Computed values

| crystal | functional | remark | result |
|---|---|---|---|
| P4/mmm FeNi (001)/P43212 ZnP2 (001) junction | r2SCAN+rVV10 | this method failed a lab check: work of separation | work of separation (WoS) 2.63 J m⁻² |
| TaSi2–SiGe (110) interface | r2SCAN with HSE06 band edges | - | Schottky barrier Φ_n 0.73 eV; Schottky barrier Φ_p 0.30 eV |
| Al0.875Ga0.125As0.5625P0.4375–GaAs1−xPx (x = 0.3125) heterointerface, (001) orientation, at the in-plane lattice constant of GaAs0.6875P0.3125 | HSE06 with spin–orbit coupling | - | conduction band offset E_c(GaAs0.6875P0.3125) − E_c(Al0.875Ga0.125As0.5625P0.4375) 0.274 eV; valence band offset E_v(Al0.875Ga0.125As0.5625P0.4375) − E_v(GaAs0.6875P0.3125) -0.574 eV; calculated energy gap of Al0.875Ga0.125As0.5625P0.4375 2.016 eV; calculated energy gap of GaAs0.6875P0.3125 1.716 eV |
| crystalline Ti3Ta on amorphous ZrO2 | r2SCAN meta-GGA | a learned potential made the glass; this method failed its lab check | eWF 3.541 eV |
| CaSi–SiGe (001) interface | r2SCAN with HSE06 band edges | - | Schottky barrier Φ_n 0.71 eV; Schottky barrier Φ_p 0.33 eV |
| TiZr in contact with a-ZrO2 | r2SCAN meta-GGA | a learned potential made the glass; this method failed a lab check: effective work function on HfO₂ | eWF 3.713 eV |
| Ca5Si3–Si (001) interface | r2SCAN with HSE06 band edges | this method failed its lab check | Schottky barrier Φ_n 0.61 eV; Schottky barrier Φ_p 0.50 eV |
| Er3Si5–InAlAs2 (110) interface | r2SCAN meta-GGA | - | interfacial energy 0.01 J m⁻² |
| Pnnm FeAs2 (010)/R-3m RbTbSe2 (10-14) junction | r2SCAN+rVV10 | - | work of separation (WoS) 0.43 J m⁻²; shortest film–substrate distance 2.46 Å; interfacial dipole 1.37 eV |
| Cmcm Ta3N5 (001) covered by R-3m GaGeTe (0001) | r2SCAN+rVV10 with HSE06 band edges | - | valence band offset E_v(GaGeTe) − E_v(Ta3N5) 0.40 eV; conduction band offset E_c(GaGeTe) − E_c(Ta3N5) -1.03 eV |
| InxAl1−xP (x = 0.6875)–GaAs1−xPx (x = 0.5625) heterointerface, (001) orientation, at the in-plane lattice constant of GaAs | HSE06 with spin–orbit coupling | - | conduction band offset E_c(GaAs0.4375P0.5625) − E_c(In0.6875Al0.3125P) -0.043 eV; valence band offset E_v(In0.6875Al0.3125P) − E_v(GaAs0.4375P0.5625) -0.383 eV; calculated energy gap of In0.6875Al0.3125P 2.137 eV; calculated energy gap of GaAs0.4375P0.5625 1.711 eV |
| Fdd2 TiP2S6 (100) covered by P63mc InN (10-10) | r2SCAN+rVV10 with HSE06 band edges | - | valence band offset E_v(InN) − E_v(TiP2S6) 0.40 eV; conduction band offset E_c(InN) − E_c(TiP2S6) -1.24 eV |